Formula; Symmetry; Functional; Result
Nb-Ni-Sn compound Nb₆NiSn₂; P6̄2m; DFT-r2SCAN; "4d-projected local density of states at the Fermi level per eV per niobium atom 0.72; 3d-projected local density of states at the Fermi level per eV per nickel atom 0.56; 5s-projected local density of states at the Fermi level per eV per tin atom 0.015; 5p-projected local density of states at the Fermi level per eV per tin atom 0.086"
Mg-Co-In compound Mg₂CoIn₈; P4/mmm; DFT-r2SCAN; "3d-projected local density of states at the Fermi level per eV per cobalt atom 0.95; 5s-projected local density of states at the Fermi level per eV per indium atom 0.098; 5p-projected local density of states at the Fermi level per eV per indium atom 0.27"
GaY₄CTe; Cmcm; DFT-r2SCAN; "4d-projected local density of states at the Fermi level per eV per yttrium atom 0.82; 4s-projected local density of states at the Fermi level per eV per gallium atom 0.012; 4p-projected local density of states at the Fermi level per eV per gallium atom 0.22; 2p-projected local density of states at the Fermi level per eV per carbon atom 0.11; 5s-projected local density of states at the Fermi level per eV per tellurium atom 0.012; 5p-projected local density of states at the Fermi level per eV per tellurium atom 0.040"
La₇Rh₁₇P₁₂ (lanthanum rhodium phosphide); C2/m; DFT-r2SCAN; "5d-projected local density of states at the Fermi level per eV per lanthanum atom 0.41; 4f-projected local density of states at the Fermi level per eV per lanthanum atom 0.075; 4d-projected local density of states at the Fermi level per eV per rhodium atom 0.42; 3p-projected local density of states at the Fermi level per eV per phosphorus atom 0.24"